| crystal | case | theory | remark | result |
|---|---|---|---|---|
| β-Si3N4(0001) surface with OH and NH densities of 6.0 and 6.0 nm⁻², respectively | reaction O-H* + MoCp2H2 → O-MoH2(C5H5)* + CpH (MoCp2H2 = bis(cyclopentadienyl)dihydridomolybdenum), 1.50 nm² supercell | rev-vdW-DF2//r2SCAN+rVV10 | r2SCAN+rVV10 missed its lab check on barriers; the slab has a lower form | activation energy from the adsorbed state 1.46 eV; ΔETS (vs. separated reactants) 0.72 eV |
| reaction Sc(Me-amd)Cp2(g) + 3 Al(CH3CH(CH2)CH3)3(g) → Al3Sc(s) + 2 CpH(g) + 3 CH3CH(CH3)CH3(g) + 6 CH3C(CH2)CH3(g) + CH3CHNCH3(g) + HCN(g) + H2(g) | Me-amd: N,N'-dimethylacetamidinate | ωB97M-V with measured sublimation enthalpies and rev-vdW-DF2's formation energy of the solid | this method missed its lab check | change in enthalpy on reaction, ΔH, at 298 K 6.46 eV |